- CrCuMn2O4F4 (space group Immm): BEEF-vdW (remark: doubtful: it includes the strain energy of another functional's geometry) ΔE_mix vs. Cmmm CuMnO2F2 and Cmmm CrMnO2F2 8.013 meV atom⁻¹